Formula, System, Method, Remark, Weakest principal silicon-29 hyperfine coupling [MHz], ²⁹Si hyperfine parameter A_2 (principal values ordered by magnitude) [MHz], Largest-magnitude principal component of A(²⁹Si) [MHz]
hafnon (HfSiO4), "P(Si)–Al(Si) center, charge +1, spin 1/2, about Cs symmetry, nucleus: Si with 4 O at 1.63 Å, 3.31 Å from the atom with the most spin", DFT-HSE06, the isotropic part lacks core polarization, 0.88, 1.75, 1.96